Simulation summary

crystal, symmetry, system, functional, remark, result, expt.
Mo₃Pt₂NiSi₃, P3m1, -, hybrid DFT (HSE06), -, heat of formation 0.07 eV/atom, -
Ruddlesden-Popper Sr₂TiO₄, I4/mmm, +4.5% uniaxial strain along [110], WC, doubtful, directional harmonic mean hole mass ⟨1/m_h*⟩⁻¹ 1.585 m_e, -
LuScH2Br4, P-62m, -, rev-vdW-DF2, -, heat of formation -1.61 eV/atom, -
ordered Ca₃As₁.₅P₀.₅, Cm, on the lattice of Sr6As3P, DFT (PBEsol), -, electron effective mass 0.16 m_e, -
MgHg₂Hf₃Ti₃Ag₃, Cmm2, -, hybrid DFT (HSE06), -, density of states N(E) averaged over approximately E_F ± 0.4 eV 0.357 states/eV per atom, -
Zr₃Ti₃CN₂, P31m, -, DFT (PBEsol), -, net magnetic moment μ 0.06 μ_B/atom, -
Lu₂CrAlO₆, P4/mmm, -, r2SCAN+rVV10, not the ground state, electron effective mass 0.48 m_e, -
Hf3Au5, P4/mmm, on the lattice of Ti3Au5, DFT (PBEsol), -, 589 nm reflectivity 45.99 %; n at 589 nm 3.220; k (589 nm) 2.457; n at 193 nm 1.971; k (193 nm) 2.593, -
TaNbB4, Cmmm, -, DFT (PBEsol), -, cell volume per atom 9.1 Å3/atom, -
Ti₄SnC₂Se, P6̄m2, -, TM, -, cell volume per atom 14.0 Å3/atom, -
HfTi₂PdNi₃P₄, Pm, at 2 GPa, hybrid DFT (HSE06), -, computed band gap E_g 0.00 eV, -
MgAsF₅, Immm, -, PET-MAD-S 1.6 (machine-learned potential), -, cell volume per atom 13.5 Å3/atom, -
C4H9AsO4S, Pc, -, r2SCAN+D4, doubtful, electron effective mass 2.88 m_e, -
AuRhS2, P2/c, -, r2SCAN50, doubtful, computed band gap E_g 3.33 eV, -
C12H14Cl2N2O8, P-1, -, HSE06+D3, -, computed E_g^dir 4.775 eV, -
VFePd₄, Cmmm, -, MGGAC, -, density of states N(E) averaged over approximately E_F ± 0.4 eV 0.717 states/eV per atom; degree of spin polarisation around E_F 23.43 %; maximum local spin moment 3.276 Bohr magnetons, -
ZnO, F4̄3m, +3.38% shear strain between [110] and [001], PBEsol+U, -, computed E_g^dir 0.916 eV, "unstrained ZnO (zinc blende, F-43m): band gap 3.27 eV"
Fe₂CoAl₂Ga₂, Fmmm, -3% biaxial strain in the (001) plane, AM05, -, computed band gap E_g 0.00 eV, -
CoAg₃, Pm3̄m, -, r2SCAN+rVV10, doubtful, mean magnitude of the group velocity on the Fermi surface 7.996 10⁵ m/s; degree of spin polarisation around E_F -17.42 %, -
Mg2CdSe2Te, Cmc21, -, hybrid DFT (HSE06), -, cell volume per atom 29.2 Å3/atom, -
FeAuSb4, P2/m, -3% biaxial strain in the (001) plane, PET-OMat-S (machine-learned potential), -, cell volume per atom 22.8 Å3/atom, -
Lu2O3, Cmcm, -3% biaxial strain in the (010) plane, TASK, -, computed band gap E_g 3.62 eV, "unstrained Lu2O3 (cubic, Ia-3): band gap 5.8 eV"
ordered Cd₀.₂Zn₀.₈S₀.₄Se₀.₆, I4̄m2, -, PBEsol+D3(BJ), -, heat of formation -0.59 eV/atom, -
Mn₂PbAl, P4/mmm, on the lattice of Mn2GaAl, HSE03, -, computed band gap E_g 0.00 eV, -